First-principles data

O-deficient site (V_O) with 2 F added, close to the a-HfO2/a-SiO2 interface, 0.3 Å into the amorphous HfO2 from interface 1; r2SCAN (remark: one site in one model; not checked against measurements); BE (positive if bound) vs. 2 separate interstitial F 4.8 Å into a-SiO2, E_F set at the a-HfO2 CBM: 1.51 eV